At the PBEsol ΔSCF on r2SCAN+rVV10 geometries level, a Cl atom (bonded to Al; accepting an H bond from O; one of 3 alike) of intact adsorbed AlCl3 on AlN(10-10), with one OH on each top Al and one H on each top N (coverage 1.08 per nm²) (remark: its lab check passed, but had no case like this; the surface is metastable, as it has a lower form; a bond of the surface opens) shows an E$_{B}$(Cl 2p3/2) (adsorbate-free surface E$_{vac}$ = 0, calibrated to one experimental line) of 203.58 eV.
At the LAK on r2SCAN geometries level, a Ga atom (bonded to 5 O at 1.90 to 2.03 Å) (the lower in coupling of 2 such) in non-crystalline In-Ga oxide of metal composition In:Ga = 1:5 (defect-free, melt-quenched sample 3) (remark: such values missed their lab check; a learned potential made the glass) shows a C_Q (e²qQ/h) of ⁷¹Ga of -17.6 MHz.
According to RPBE//rev-vdW-DF2, SiH$_{3}$SiH$_{2}$* on C$_{6}$H$_{6}$-precovered Si-terminated t-MoSi$_{2}$(112) (1.8 C$_{6}$H$_{6}$ per nm²) (cell cross-section 1.65 nm^2) (remark: the same calculation in rev-vdW-DF2 missed its lab check on clean surfaces; the clean surface's cell may differ in width) has an adsorption energy relative to that on the clean surface (positive = destabilized) of 0.40 eV.
According to r2SCAN, a N-site vacancy (VN) in hexagonal boron nitride (net magnetization 0 μB (q = +1), 1 μB (q = 0)) has a configuration coordinate displacement ΔQ for the +1/0 transition of 1.81 amu^½ Å and a max. atomic displacement, +1/0 of 0.27 angstrom.
At the HSE06 level, a Si dopant on a La site neighboring interstitial H ($\mathrm{Si_{La}}$–$\mathrm{H_{i}}$) in hexagonal lanthanum oxide (charge +1, spin 1/2, about C1 symmetry, nucleus: La with 7 O at 2.34 to 2.80 Å, 3.85 Å from the atom with the most spin) (remark: hardly checked against measurements for such a metal; this charge is never the stable one; probably depends on the cell's size; the orbital term is left out, and may be large; the isotropic part lacks core polarization) shows a smallest-magnitude principal value of the ¹³⁹La hyperfine tensor of 23.2 MHz, a ¹³⁹La A-tensor principal component (intermediate in magnitude) of 24.2 MHz and an eigenvalue of the ¹³⁹La hyperfine interaction tensor with the largest absolute value of 24.4 MHz.
At the r2SCAN+rVV10 level, HBr adsorbed on unpassivated 4H-SiC(11-20) (undissociated, 0.93 molecules/nm²) (remark: at best metastable, as a reacted form is lower in r2SCAN+rVV10) shows a sum of the net atomic Bader charges over the adsorbate of 0.03 e and a vacuum level shift upon adsorption of -0.65 eV.
At the PBEsol level, an isolated Ag adatom on clean m-ZrO$_{2}$(-111) (remark: the same calculation in r2SCAN+rVV10 missed its lab check on metal adatoms) shows an E$_{ad}$, free-atom reference (negative for exothermic adsorption) of -0.729 eV.
At the r2SCAN+rVV10 level, the reaction SiH3(NSi2H6) → SiH3* + NSi2H6* (dissociative adsorption) on TiN(100) clean surface (periodic surface cell, 1.16 nm²) (remark: not checked against measurements; its electronic state is in doubt) shows a reaction energy at the most stable site found, from separated reactants to product of -1.86 eV.
At the PBEsol on r2SCAN geometries level, Be diffusion by exchange with a vacancy in molybdenum monocarbide (MoC) (P-6m2, #187) (C sublattice, paired with V_C, rich limits at the elemental references or the onset of spontaneous vacancy formation, other compounds not considered) (remark: the same calculation in r2SCAN missed its lab check; diffusion in real samples may be far faster) shows an activation energy for diffusion including vacancy formation in the molybdenum-rich limit of 3.59 eV and an activation energy for diffusion including vacancy formation in the carbon-rich limit of 4.04 eV.
According to HSE06 on r2SCAN geometries, rutile GeO$_{2}$ (P42/mnm) with W/(W+Ge) = 6.25% (2.2×10²¹ cm⁻³) (neutral-dopant supercell, cell held at the pristine r2SCAN lattice, point symmetry mmm at the site, spin-orbit coupling omitted) (remark: not checked against measurements; another form is close in energy, and other methods may prefer it) has an atom-projected weight of W at the conduction band edge E$_{C}$ of 0.9 % and a spin splitting at the bottom of the conduction band (E$_{minority}$ − E$_{majority}$) of 0.030 eV.
At the r2SCAN+rVV10 on rev-vdW-DF2 geometries level, an ordered monolayer of the alcohol C10H5F17O (R-OH → RO* + ½ H2, R = 1H,1H,2H,2H-perfluorodecyl) on pristine (111) facet of Au (remark: this kind of calculation missed its lab check; without the herringbone reconstruction) shows a surface coverage that minimizes the energy per molecule (out of 2.29, 2.75 and 3.43) of 2.75 molecules/nm².
According to PBE0-D4//rev-vdW-DF2, the Cr(C$_{5}$H$_{5}$)(CO)$_{3}$H crystal (molecular crystal, SG P21/c, 4 f.u./primitive cell) (remark: the same calculation in rev-vdW-DF2 missed its lab check on differences between like compounds) has a static energy of sublimation ΔE$_{sub}$, phonons and molecular vibrations excluded of 80.1 kJ mol⁻¹, a Δ$_{sub}$H at 298 K of 75.6 kJ mol⁻¹ and a ΔE$_{disp}$ (D4 part of the static sublimation energy) of 80.0 kJ mol⁻¹.